DFT results

Task: estimate the r²SCAN on HSE06 geometries result for the Ca_{Al}–Ca_{Al} pair in alpha-Al2O3 (charge -1, spin 1/2, about C1 symmetry, nucleus: O with 4 Al at 1.85 to 1.97 Å, 4.96 Å from the atom with the most spin) (remark: in a test radical the isotropic part was over 25% off the all-electron value).
Answer: isotropic ¹⁷O hyperfine coupling a -4.01 MHz and axial ¹⁷O hyperfine coupling b (A∥ = a + 2b) -3.69 MHz

Task: estimate the PBEsol on HSE06 geometries result for the Lu_{Hf}–Zr_{Hf} pair in monoclinic HfO2 (space group No. 14) (charge 0, spin 1/2, about C1 symmetry, nucleus: O with 3 Hf at 2.04 to 2.17 Å, 2.7 Å from the atom with the most spin).
Answer: isotropic ¹⁷O hyperfine coupling a -6.04 MHz, axial ¹⁷O hyperfine coupling b (A∥ = a + 2b) -14.6 MHz, quadrupole coupling eQVzz/h of ¹⁷O -1.46 MHz and net spin on the atom (in its Voronoi cell) 0.094 electrons

Task: estimate the PBEsol on HSE06 geometries result for the La_{Hf}–P_{Si} pair in tetragonal HfSiO4 (space group No. 141) (charge -1, spin 1/2, about C1 symmetry, nucleus: O with 1 P at 1.61 Å and 2 Hf at 2.18 to 2.30 Å, 1.61 Å from the atom with the most spin) (remark: this charge is never the stable one).
Answer: isotropic ¹⁷O hyperfine coupling a -36.2 MHz, axial ¹⁷O hyperfine coupling b (A∥ = a + 2b) -6.33 MHz, quadrupole coupling eQVzz/h of ¹⁷O -5.37 MHz and net spin on the atom (in its Voronoi cell) 0.045 electrons

Task: estimate the PBEsol on HSE06 geometries result for the Te_{O} defect in low quartz (SiO2) (charge +1, spin 1/2, about C1 symmetry, nucleus: O with 2 Si at 1.60 to 1.62 Å, 3.07 Å from the atom with the most spin).
Answer: isotropic ¹⁷O hyperfine coupling a -5.07 MHz, axial ¹⁷O hyperfine coupling b (A∥ = a + 2b) -4.15 MHz, quadrupole coupling eQVzz/h of ¹⁷O -4.64 MHz and net spin on the atom (in its Voronoi cell) 0.029 electrons